Simulation summary

| formula | case | method | remark | initial-state energy relative to the isolated neutral dangling bond and gas-phase H2 [eV] | transition-state energy relative to the isolated neutral dangling bond and gas-phase H2 [eV] | energy of the reaction-path end point relative to the neutral dangling bond and H2 at infinite separation [eV] | reaction energy from isolated reactants to isolated products [eV] |
|---|---|---|---|---|---|---|---|
| Si dangling bond (backed by three O) near the interface of SiO2 on Si(001) under 1.5% biaxial compression | 3.6 Å into the amorphous SiO2 from interface 2, total charge 0, reaction: Si• + H2 → Si-H + H | RPBE | one path at one site in one model; the same calculation in HSE06 missed its lab check | 0.12 | 0.66 | 0.66 | 0.52 |